Computed values

CH3CH2I* → CH3CHI* + H* on Ru(0001) at a TMM precoverage of 2.9 nm⁻² (1.02 nm² cell, tmm: trimethylenemethane) was studied in harmonic transition-state theory on rev-vdW-DF2 (remark: this method missed its lab check on clean surfaces' barriers; further bonds break past the saddle), where its log10(k_f/s⁻¹) at 200 °C equals -1.5, its log10(k_f/s⁻¹) at 300 °C equals 0.8, its log10(k_f/s⁻¹) at 400 °C equals 2.4, its log10 of the reverse rate constant in s⁻¹ at 300 °C, per site at unit coverages equals 4.4 and its log10 of the reactive uptake coefficient at 300 °C, excluding site blocking by the layer equals -12.7.
Within harmonic transition-state theory on optB88-vdW//rev-vdW-DF2, the reaction Ir(hfac)(CO)2* → Ir(hfac)(CO)* + CO* on Ir(111) precovered with 11.2 Al per nm² (1.61 nm² cell, hfac: hexafluoroacetylacetonate) (remark: the same calculation in rev-vdW-DF2 missed its lab check on clean surfaces' barriers; the surface itself rearranges; it may split as it lands; the search may have missed a lower arrangement of the layer; may be too fast, as any rise to the separated fragments isn't counted) is found to have a log10(k_f/s⁻¹) at 200 °C of 3.5, a log10(k_f/s⁻¹) at 300 °C of 5.1 and a log10(k_f/s⁻¹) at 400 °C of 6.2.
Within harmonic transition-state theory on optB88-vdW//rev-vdW-DF2, the reaction MoO2(acac)2* + O* → MoO2(acac)* + CH3C(O)2CHC(CH3)O* on Mo(111) (acac: acetylacetonate) (remark: the same calculation in rev-vdW-DF2 missed its lab check on barriers; the saddle is only one stage's, and another may be higher; the barrier may be too low, as DFT didn't follow the whole path; DFT didn't follow the whole path) is found to have a 200 °C forward rate constant per site at unit coverages, log10(k/s⁻¹) of -1.6, a 300 °C forward rate constant per site at unit coverages, log10(k/s⁻¹) of 0.9 and a 400 °C forward rate constant per site at unit coverages, log10(k/s⁻¹) of 2.6.
Within harmonic transition-state theory on RPBE//rev-vdW-DF2, the reaction CNH* → NH* + C* on Al/Cu-terminated θ-CuAl2(101) is found to have a log10(k_f/s⁻¹) at 200 °C of 3.7, a log10(k_f/s⁻¹) at 300 °C of 5.3 and a log10(k_f/s⁻¹) at 400 °C of 6.5.
Within harmonic transition-state theory on r2SCAN+rVV10//rev-vdW-DF2, H2* → 2 H* on acac-precovered Rh(211) (2.2 acac/nm²) (1.78 nm² cell, acac: acetylacetonate) (remark: the same calculation in rev-vdW-DF2 missed its lab check on clean surfaces' barriers; it may split as it lands; the slab's lower magnetic state isn't used) is found to have a log10(k_f/s⁻¹) at 200 °C of 13.0, a log10(k_f/s⁻¹) at 300 °C of 13.1 and a log10(k_f/s⁻¹) at 400 °C of 13.1.
Within harmonic transition-state theory on r2SCAN+rVV10//rev-vdW-DF2, Al(iPr-amd)I2* → AlI2* + iPr-amd* on Al-terminated Ni2Al3(10-11) (iPr-amd: N,N'-diisopropylacetamidinate) (remark: the same calculation in rev-vdW-DF2 missed its lab check on barriers; the barrier may be far too high, as the path may not begin at the reactant's lowest pose; only an estimate, as no saddle converged) is found to have a log10(k_f/s⁻¹) at 200 °C of 0.6, a log10(k_f/s⁻¹) at 300 °C of 3.0, a log10(k_f/s⁻¹) at 400 °C of 4.7, a log10 of the reverse rate constant in s⁻¹ at 300 °C, per site at unit coverages of -1.2 and a log10 of the probability of reaction per surface impingement from the gas at 300 °C of 0.0.